[r²SCAN] scheelite-type LuVO4 (space group I41/a), Pt substituting for V, 1 in 4: unit-cell parameter c = 10.83 Å, mean dopant–neighbour distance over the 4 closest atoms = 1.929 Å, volumetric strain based on volume per atom = 0.498 %